Q: What does scalar-relativistic PBE0 give for the isolated neutral Br–Tl diatomic system (lowest state found, E(AB) − E(A) − E(B)) (remark: not checked against measurements; lacks spin-orbit coupling, which matters here)?
A: The interaction energy (1.1 Å apart) is 155.5 eV, the interaction energy (1.2 Å apart) is 100.4 eV, the interaction energy (1.3 Å apart) is 65.44 eV, the interaction energy (1.4 Å apart) is 42.66 eV, the interaction energy (1.5 Å apart) is 27.47 eV and the interaction energy (1.6 Å apart) is 17.19 eV.

Q: What does rev-vdW-DF2 give for an adlayer of AlF on Al/Co-terminated CoAl(110) (0.91 nm² cell)?
A: The work function (9.9 per nm²) is 4.73 eV, the mean Bader charge per adsorbate (9.9 per nm²) is 0.53 e, the work function (11.0 per nm²) is 4.77 eV, the mean Bader charge per adsorbate (11.0 per nm²) is 0.59 e, the work function (12.1 per nm²) is 4.89 eV and the work function (13.2 per nm²) is 4.57 eV.

Q: What does r2SCAN give for interstitial hydrogen near the interface between amorphous HfO2 and the underlying amorphous SiO2 (within amorphous SiO2, 4.0 Å off interface 2, attached to 1 O in charge state q = +1, to 1 Si in charge state q = -1) (remark: one site in one model; includes a wider rearrangement of the stack; its depth differs with its charge; the same calculation in HSE06 missed its lab check)?
A: The transition level above valence band of amorphous HfO2 (+1/-1) is 3.00 eV.

Task: estimate the PBEsol + Landauer transport result for the Σ5 (210)[001] symmetric tilt grain boundary in rock-salt TiN (remark: the same calculation in r2SCAN missed its lab check on pure metals' clean boundaries).
Answer: specific resistance 1.75 fΩ m², mean electron reflection probability 68.1 % and Landauer conductance per area 0.3892 ×10¹⁵ S/m²